Relaxed structures from a DFT study of SiH2(NEt2)2 adsorbed on bare bixbyite In2O3(111)

They can include metastable forms and reference structures, such as a clean host or a free molecule. Learned potentials proposed many of the starting structures, and made any amorphous part.

A slab (C8H22In48N2O72Si), relaxed in r2SCAN+rVV10 with the first 40 atoms held:
153
Lattice="14.3236 0 0 -7.1618 12.4046 0 0 0 32" pbc="T T F"
O -0.072 6.263 5
O 1.769 9.211 5
O -1.705 9.331 5
O 3.417 6.011 5.369
O -3.668 6.436 5.37
O 0.243 12.359 5.369
O 10.505 0.03 5.508
O 8.788 2.981 5.468
O 1.933 3.287 5.507
O 5.347 3.3 5.468
O 7.343 6.12 5.468
O 9.039 9.083 5.508
In -0.003 8.268 5.784
In 6.966 1.944 5.857
In 9.152 5.06 5.857
In 5.36 5.396 5.857
In -1.804 5.543 5.966
In 3.259 8.071 5.965
In -1.462 11.191 5.966
In 10.611 2.016 6.104
In 3.6 2.203 6.105
In 1.517 5.307 6.093
In 7.268 8.181 6.105
In -3.327 8.433 6.094
In 1.802 11.065 6.093
In 0.326 2.225 6.333
In -5.4 11.005 6.333
In 5.066 11.575 6.333
O 1.904 0.682 6.372
O 12.775 1.308 6.37
O 6.798 10.41 6.373
O 5.116 0.781 6.595
O 11.085 4.04 6.595
O 5.277 7.579 6.595
O -0.346 4.232 6.854
O 3.665 9.989 6.854
O -3.326 10.585 6.854
O 1.596 7.308 7.069
O -1.633 7.364 7.07
O 0.03 10.133 7.069
O 7.211 2.185 7.948
O 5.459 5.029 7.935
O 8.817 5.157 7.96
O 10.538 1.82 8.237
O 3.466 2.372 8.23
O 7.495 8.214 8.226
O 1.917 4.864 8.367
O -3.899 8.275 8.373
O 1.98 11.655 8.355
O 0.305 2.006 8.48
O -5.594 11.135 8.473
O 5.289 11.688 8.467
In 5.606 7.135 8.729
In 2.042 0.821 8.826
In 5.347 1.279 8.753
In 12.585 1.369 8.829
In 10.525 3.998 8.774
In 6.852 10.22 8.835
In 7.154 4.128 8.955
In -0.014 4.16 8.989
In -3.575 10.32 8.979
In 3.587 10.35 8.964
In 1.744 6.923 9.114
In 0.302 10.456 9.11
In 8.716 1.137 9.17
In 3.793 4.277 9.154
In 8.965 6.976 9.182
In -2.047 7.409 9.156
O 1.888 9.034 9.447
O -0.303 6.262 9.526
O -1.567 9.536 9.484
O -1.943 3.418 9.625
O 5.183 9.037 9.582
O -3.255 12.371 9.588
O 6.836 0.061 9.719
O 3.831 6.449 9.658
O 10.819 5.86 9.815
O 8.85 3.178 9.941
O 7.061 6.066 9.949
O 5.516 3.105 9.974
O 1.616 0.904 10.877
O 12.725 0.968 10.882
O 7.113 10.558 10.89
O -3.84 10.077 11.105
O 3.508 10.713 11.084
O 0.253 4.063 11.166
O 3.207 4.212 11.274
O 9.092 7.54 11.281
O 9.043 0.695 11.375
O 1.669 6.999 11.386
O -1.889 7.546 11.49
In 2.121 9.125 11.585
In -1.761 9.631 11.624
O 0.366 10.252 11.597
In -0.2 6.098 11.716
In 7.042 0.063 11.847
In 3.72 6.272 11.777
In -1.524 2.961 11.854
In 10.567 6.155 11.948
In 5.349 9.63 11.868
In -3.836 12.23 11.851
In 11.059 0.222 11.981
In 1.79 2.728 11.959
In 8.908 2.856 12.034
In 7.273 6.359 12.035
In 8.604 9.495 11.99
In 5.142 3.2 12.06
In 14.318 0.002 12.166
O 8.828 4.925 12.303
O 6.938 2.12 12.476
O 10.902 2.332 12.546
O 5.481 5.284 12.47
O 3.824 8.256 12.454
O -1.888 11.56 12.452
O 3.643 1.831 12.583
O 6.886 8.335 12.624
O -1.987 5.129 12.814
O 0.061 2.007 12.959
O -5.464 11.352 12.959
O 5.374 11.493 12.968
H 2.473 4.74 13.454
H -3.474 8.597 13.82
N 0.11 6.078 13.986
H 0.382 8.141 13.966
H 0.117 3.986 14.13
H 1.876 7.236 14.127
H -1.611 7.655 14.091
Si -1.806 6.164 14.189
N -3.703 6.561 14.194
H 9.211 8.13 14.275
H 7.858 5.5 14.381
C 2.131 4.63 14.49
C 0.834 7.273 14.462
C -4.05 7.96 14.503
C 0.629 4.834 14.592
H 10.123 4.597 14.688
H 2.4 3.624 14.822
H 2.702 5.34 15.092
C 9.917 5.596 15.079
C 8.42 5.772 15.275
H -1.82 5.469 15.503
H 8.14 6.782 15.578
H 0.347 4.804 15.651
C -3.775 8.409 15.931
C 0.786 7.496 15.968
H -4.009 9.47 16.031
H 8.089 5.095 16.065
H 10.393 5.64 16.067
H -2.724 8.264 16.187
H 1.3 8.425 16.22
H -0.243 7.569 16.322
H 1.274 6.69 16.518
H -4.381 7.862 16.653

A slab (C8H22In48N2O72Si), relaxed in r2SCAN+rVV10 with the first 40 atoms held:
153
Lattice="14.3236 0 0 -7.1618 12.4046 0 0 0 32" pbc="T T F"
O -0.072 6.263 5
O 1.769 9.211 5
O -1.705 9.331 5
O 3.417 6.011 5.369
O -3.668 6.436 5.37
O 0.243 12.359 5.369
O 10.505 0.03 5.508
O 8.788 2.981 5.468
O 1.933 3.287 5.507
O 5.347 3.3 5.468
O 7.343 6.12 5.468
O 9.039 9.083 5.508
In -0.003 8.268 5.784
In 6.966 1.944 5.857
In 9.152 5.06 5.857
In 5.36 5.396 5.857
In -1.804 5.543 5.966
In 3.259 8.071 5.965
In -1.462 11.191 5.966
In 10.611 2.016 6.104
In 3.6 2.203 6.105
In 1.517 5.307 6.093
In 7.268 8.181 6.105
In -3.327 8.433 6.094
In 1.802 11.065 6.093
In 0.326 2.225 6.333
In -5.4 11.005 6.333
In 5.066 11.575 6.333
O 1.904 0.682 6.372
O 12.775 1.308 6.37
O 6.798 10.41 6.373
O 5.116 0.781 6.595
O 11.085 4.04 6.595
O 5.277 7.579 6.595
O -0.346 4.232 6.854
O 3.665 9.989 6.854
O -3.326 10.585 6.854
O 1.596 7.308 7.069
O -1.633 7.364 7.07
O 0.03 10.133 7.069
O 7.219 2.186 7.979
O 5.461 5.049 7.96
O 8.803 5.139 7.963
O 10.505 1.819 8.243
O 3.486 2.382 8.237
O 7.486 8.203 8.233
O 1.932 4.867 8.362
O -3.919 8.288 8.353
O 1.969 11.652 8.382
O 0.315 1.992 8.463
O -5.604 11.14 8.463
O 5.275 11.678 8.463
In 2.051 0.825 8.818
In 5.369 1.273 8.787
In 12.583 1.361 8.818
In 10.522 3.981 8.764
In 5.603 7.126 8.753
In 6.846 10.219 8.827
In -0.001 4.136 8.966
In 7.163 4.128 8.994
In -3.595 10.33 8.96
In 3.573 10.34 8.97
In 1.738 6.909 9.11
In -2.051 7.439 9.109
In 0.3 10.464 9.124
In 8.712 1.147 9.245
In 3.794 4.283 9.173
In 8.97 6.975 9.184
O -0.308 6.282 9.482
O 1.882 8.991 9.471
O -1.579 9.529 9.462
O -1.93 3.401 9.571
O 5.174 9.03 9.583
O -3.251 12.369 9.566
O 10.851 5.883 9.705
O 3.8 6.457 9.706
O 6.848 0.065 9.812
O 5.511 3.119 10.007
O 8.865 3.233 10.045
O 7.101 6.073 9.986
O 1.629 0.892 10.864
O 12.764 0.942 10.853
O 7.124 10.533 10.876
O 0.349 4.037 11.085
O -3.866 10.08 11.066
O 3.481 10.692 11.093
O 3.208 4.245 11.338
O 9.2 7.499 11.333
O 9.064 0.752 11.383
O 0.352 10.189 11.543
In -0.323 6.046 11.614
O 1.552 6.954 11.583
O -1.913 7.581 11.568
In 2.105 9.083 11.603
In -1.807 9.653 11.588
In -1.48 2.965 11.834
In 10.736 6.088 11.831
In 3.703 6.271 11.834
In -3.835 12.236 11.836
In 5.359 9.61 11.855
In 11.092 0.2 11.955
In 1.786 2.714 11.971
In 8.615 9.48 11.977
In 0.011 12.324 11.983
In 5.064 3.263 12.075
In 7.361 6.335 12.081
In 9.069 2.905 12.162
In -7.153 12.396 12.156
O -1.924 4.989 12.437
O -1.903 11.554 12.412
O 6.879 2.22 12.544
O 9.002 5.012 12.481
O 5.521 5.319 12.46
O 3.818 8.249 12.457
O 3.628 1.835 12.574
O 11.011 2.253 12.57
O 6.915 8.315 12.594
O -5.453 11.337 12.945
O 5.397 11.458 12.949
O 0.078 1.995 12.951
H 0.048 9.867 13.906
H 9.717 0.732 13.994
H 8.619 2.408 14.068
H 2.327 11.381 14.12
Si 7.066 1.926 14.242
N 7.733 0.158 14.269
H 5.678 1.395 14.454
C 2.014 12.353 14.528
H 4.112 3.479 14.721
H 8.385 4.482 14.715
H -1.295 11.8 14.797
C 0.089 10.174 14.956
C -0.261 11.646 15.098
H 4.869 5.024 15.177
H 1.081 9.927 15.34
N 6.857 3.211 15.38
H -0.636 9.577 15.513
C 4.517 4.062 15.556
C 7.779 4.321 15.609
H 7.187 5.235 15.744
C 9.587 0.046 15.989
H 10.676 0.028 16.054
C 5.652 3.28 16.213
H -0.18 11.94 16.151
H 3.698 4.236 16.259
H 9.232 0.984 16.419
H 5.304 2.272 16.442
H 9.384 3.288 16.617
H 2.039 11.628 16.591
C 8.698 4.115 16.807
H 9.295 5.011 16.998
H 5.916 3.744 17.169
H 8.132 3.889 17.713

A slab (C8H22In48N2O72Si), relaxed in r2SCAN+rVV10 with the first 40 atoms held:
153
Lattice="14.3236 0 0 -7.1618 12.4046 0 0 0 32" pbc="T T F"
O -0.072 6.263 5
O 1.769 9.211 5
O -1.705 9.331 5
O 3.417 6.011 5.369
O -3.668 6.436 5.37
O 0.243 12.359 5.369
O 10.505 0.03 5.508
O 8.788 2.981 5.468
O 1.933 3.287 5.507
O 5.347 3.3 5.468
O 7.343 6.12 5.468
O 9.039 9.083 5.508
In -0.003 8.268 5.784
In 6.966 1.944 5.857
In 9.152 5.06 5.857
In 5.36 5.396 5.857
In -1.804 5.543 5.966
In 3.259 8.071 5.965
In -1.462 11.191 5.966
In 10.611 2.016 6.104
In 3.6 2.203 6.105
In 1.517 5.307 6.093
In 7.268 8.181 6.105
In -3.327 8.433 6.094
In 1.802 11.065 6.093
In 0.326 2.225 6.333
In -5.4 11.005 6.333
In 5.066 11.575 6.333
O 1.904 0.682 6.372
O 12.775 1.308 6.37
O 6.798 10.41 6.373
O 5.116 0.781 6.595
O 11.085 4.04 6.595
O 5.277 7.579 6.595
O -0.346 4.232 6.854
O 3.665 9.989 6.854
O -3.326 10.585 6.854
O 1.596 7.308 7.069
O -1.633 7.364 7.07
O 0.03 10.133 7.069
O 7.199 2.206 7.988
O 5.436 5.033 7.988
O 8.803 5.148 7.969
O 10.511 1.824 8.25
O 7.477 8.211 8.248
O 3.508 2.386 8.264
O 1.927 4.86 8.406
O -3.913 8.287 8.368
O 1.973 11.642 8.395
O 0.311 1.997 8.486
O -5.589 11.149 8.487
O 5.277 11.677 8.482
In 10.534 4.002 8.741
In 2.049 0.836 8.8
In 5.358 1.282 8.76
In 12.582 1.359 8.821
In 5.585 7.132 8.757
In 6.85 10.222 8.831
In 7.152 4.144 8.986
In -0.024 4.155 8.963
In -3.578 10.315 8.953
In 3.578 10.336 8.978
In 1.729 6.914 9.11
In -2.054 7.431 9.109
In 0.302 10.427 9.089
In 8.713 1.152 9.185
In 3.792 4.275 9.216
In 8.965 6.979 9.18
O -0.312 6.302 9.521
O 1.866 8.995 9.529
O -1.563 9.517 9.524
O -1.944 3.4 9.595
O 5.173 9.032 9.626
O -3.246 12.361 9.584
O 6.838 0.041 9.729
O 10.843 5.886 9.74
O 3.783 6.437 9.751
O 8.859 3.229 10.016
O 7.093 6.077 9.992
O 5.546 3.086 10.13
O 1.723 0.984 10.901
O 12.747 0.971 10.891
O 7.136 10.571 10.891
O 0.31 4.074 11.092
O -3.846 10.054 11.089
O 3.458 10.727 11.108
O 8.982 0.783 11.429
O 9.183 7.496 11.357
O 3.243 4.171 11.463
In -0.349 6.07 11.661
O 1.542 6.964 11.662
O -1.935 7.574 11.662
In 2.088 9.111 11.662
In -1.786 9.638 11.655
O 0.333 10.219 11.71
In -3.854 12.162 11.733
In -1.524 2.979 11.839
In -0.058 12.341 11.819
In 10.717 6.089 11.869
In 3.646 6.316 11.868
In 5.355 9.629 11.872
In 11.074 0.195 11.991
In 1.716 2.792 11.97
In 8.612 9.494 12
In 9.084 2.928 12.077
In 7.365 6.401 12.067
In 0.001 0.011 12.17
In 5.172 3.407 12.181
O -1.908 11.634 12.433
O -1.955 4.968 12.477
O 5.505 5.448 12.457
O 3.812 8.294 12.505
O 10.954 2.231 12.638
O 8.949 4.982 12.555
O 6.922 8.366 12.648
O 3.721 1.808 12.775
O 7.003 2.215 12.861
O -5.433 11.383 12.944
O 0.074 2.017 12.978
O 5.401 11.477 12.977
H 3.805 1.534 13.698
H 1.989 11.899 13.962
H 3.117 4.135 14.418
Si 6.713 1.991 14.495
H 7.251 4.707 14.526
H 5.861 0.798 14.689
H 10.055 2.378 14.759
H 5.724 5.472 14.838
N 5.692 3.365 14.881
H 10.449 0.157 14.975
C 2.338 12.021 14.995
H 8.906 3.628 15.174
C 6.366 4.654 15.169
N 8.139 1.696 15.385
H 2.541 11.024 15.39
H 4.148 2.116 15.544
C 9.265 2.64 15.475
C 3.397 4.132 15.476
C 4.513 3.131 15.73
H 3.692 5.148 15.744
C 8.439 0.33 15.828
H 0.349 12.159 15.803
H 2.513 3.871 16.058
C 6.768 4.845 16.625
H 7.425 5.713 16.707
H 4.787 3.148 16.792
H 8.755 0.352 16.875
C 9.881 2.733 16.865
H 10.598 3.555 16.885
H 7.299 3.974 17.011
H 10.425 1.824 17.127
H 5.905 5.03 17.266
H 9.126 2.912 17.632
